Simulation summary

the reaction CH2CHCH2* → CH2CHCH* + H* on Ni/Si-terminated NiSi(010) (axes b < a < c) by harmonic transition-state theory on r²SCAN+rVV10//rev-vdW-DF2 (remark: the same calculation in rev-vdW-DF2 missed its lab check on barriers) → log10 k_f(200 °C) in s⁻¹ 5.9, log10 k_f(300 °C) in s⁻¹ 7.2, log10 k_f(400 °C) in s⁻¹ 8.0, log10(k_rev/s⁻¹) at 300 °C, per site at unit coverages 6.8
SiI3CH3(ads) → CH3(ads) + SiI3(ads) on Mo5Si3(110) with Si termination by harmonic transition-state theory on optB88-vdW//rev-vdW-DF2 (remark: the same calculation in rev-vdW-DF2 missed its lab check on barriers; only an estimate, as no saddle converged) → log10 k_f(200 °C) in s⁻¹ 7.2, log10 k_f(300 °C) in s⁻¹ 8.1, log10 k_f(400 °C) in s⁻¹ 8.7, log10(k_rev/s⁻¹) at 300 °C, per site at unit coverages 0.1, log10 of the reactive sticking probability at 300 °C -1.7
H elimination from adsorbed Rh(hfac)(CO)2, Rh(hfac)(CO)2* → Rh(CF3C(O)CC(CF3)O)(CO)2* + H*, on Rh(211) at an Al precoverage of 5.6 nm⁻², 1.78 nm² cell, hfac: hexafluoroacetylacetonate by harmonic transition-state theory on r²SCAN+rVV10//rev-vdW-DF2 (remark: the same calculation in rev-vdW-DF2 missed its lab check on clean surfaces' barriers; it may split as it lands; the barrier may be too low, as DFT didn't follow the whole path; the slab's lower magnetic state isn't used; may be too fast, as any rise to the separated fragments isn't counted) → log10 k_f(200 °C) in s⁻¹ -7.3, log10 k_f(300 °C) in s⁻¹ -3.6, log10 k_f(400 °C) in s⁻¹ -1.0
*CHCCCH → *CHCCC + *H on the Al/Ru-terminated RuAl(110) facet by harmonic transition-state theory on rev-vdW-DF2 (remark: this method missed its lab check on barriers) → log10 k_f(200 °C) in s⁻¹ 5.4, log10 k_f(300 °C) in s⁻¹ 6.9, log10 k_f(400 °C) in s⁻¹ 7.9, log10(k_rev/s⁻¹) at 300 °C, per site at unit coverages 6.9, log10 of the reactive sticking probability at 300 °C 0.0
reaction Hf(MeCp)(NH3)* → Hf(NH3)* + (MeCp)* on Hf/N-terminated HfN(100) by harmonic transition-state theory on optB88-vdW//rev-vdW-DF2 (remark: the same calculation in rev-vdW-DF2 missed its lab check on barriers; the saddle has no imaginary mode on a rigid slab; DFT didn't follow the whole path) → log10 k_f(200 °C) in s⁻¹ 1.0, log10 k_f(300 °C) in s⁻¹ 3.1, log10 k_f(400 °C) in s⁻¹ 4.6, log10(k_rev/s⁻¹) at 300 °C, per site at unit coverages 8.4
CH2CCH* → CH2CC* + H*, Al/Cu-terminated η2-CuAl(001), axes b < c < a by harmonic transition-state theory on r²SCAN+rVV10//rev-vdW-DF2 (remark: the same calculation in rev-vdW-DF2 missed its lab check on barriers) → log10 k_f(200 °C) in s⁻¹ 0.7, log10 k_f(300 °C) in s⁻¹ 2.9, log10 k_f(400 °C) in s⁻¹ 4.5, log10(k_rev/s⁻¹) at 300 °C, per site at unit coverages 7.4
surface reaction HCOOH(ads) + Cl(ads) → HCOO(ads) + HCl(ads) on Mo(321) bearing 7.2 preadsorbed Cl per nm², slab area 1.11 × 10⁻¹⁴ cm² per cell by harmonic transition-state theory on RPBE//rev-vdW-DF2 (remark: the layer rearranges into a higher form than its reference, and a lower one may exist; the barrier may be too high, as the path starts above the reactants' lowest state) → log10 of the forward reaction rate per site in s⁻¹ at unit coverages and 200 °C -2.4, log10 of the forward reaction rate per site in s⁻¹ at unit coverages and 300 °C 0.4, log10 of the forward reaction rate per site in s⁻¹ at unit coverages and 400 °C 2.4
cleavage of adsorbed RuCl2(CO)3 to adsorbed RuCl(CO)3 plus adsorbed Cl on Ru/Si-terminated CsCl-type RuSi(110) precovered to 3.1 N(CH3)2 per nm², slab area 0.97 × 10⁻¹⁴ cm² per cell by harmonic transition-state theory on optB88-vdW//rev-vdW-DF2 (remark: the same calculation in rev-vdW-DF2 missed its lab check on clean surfaces' barriers; the surface itself rearranges; the barrier may be too high, as the path starts above the reactants' lowest state; may be too fast, as any rise to the separated fragments isn't counted) → log10 k_f(200 °C) in s⁻¹ 0.5, log10 k_f(300 °C) in s⁻¹ 2.6, log10 k_f(400 °C) in s⁻¹ 4.1
reaction Ta(NH3)Cp(CO)3* → TaCp(CO)3* + NH3* on N-terminated ε-TaN(10-11) by harmonic transition-state theory on rev-vdW-DF2 (remark: this method missed its lab check on barriers) → log10 k_f(200 °C) in s⁻¹ 10.5, log10 k_f(300 °C) in s⁻¹ 11.3, log10 k_f(400 °C) in s⁻¹ 11.9, log10(k_rev/s⁻¹) at 300 °C, per site at unit coverages -3.2
the reaction SiF2I* → SiFI* + F* on Si/Ti-terminated Ti5Si3(0001) by harmonic transition-state theory on rev-vdW-DF2 (remark: this method missed its lab check on barriers; the program warned about an electronic state; the barrier may be too low, as DFT didn't follow the whole path) → log10 k_f(200 °C) in s⁻¹ 7.6, log10 k_f(300 °C) in s⁻¹ 8.6, log10 k_f(400 °C) in s⁻¹ 9.2, log10(k_rev/s⁻¹) at 300 °C, per site at unit coverages -0.8
TaCl5* dissociation into TaCl4* and Cl* on Si-terminated TaSi2(10-12) with 13.8 preadsorbed H atoms per nm², slab area 1.53 × 10⁻¹⁴ cm² per cell by harmonic transition-state theory on rev-vdW-DF2 (remark: this method missed its lab check on clean surfaces' barriers; the surface itself rearranges; may be too fast, as any rise to the separated fragments isn't counted) → log10 k_f(200 °C) in s⁻¹ 1.6, log10 k_f(300 °C) in s⁻¹ 3.4, log10 k_f(400 °C) in s⁻¹ 4.7
reaction Ir(C2H4)2(acac)* → Ir(C2H4)(acac)* + C2H4* on Ir(211) precovered with 4.4 Al per nm², 1.82 nm² cell, acac: acetylacetonate by harmonic transition-state theory on RPBE//rev-vdW-DF2 (remark: an adsorbed state may be short-lived; DFT didn't follow the whole path; may be too fast, as any rise to the separated fragments isn't counted) → log10 k_f(200 °C) in s⁻¹ 7.3, log10 k_f(300 °C) in s⁻¹ 8.5, log10 k_f(400 °C) in s⁻¹ 9.4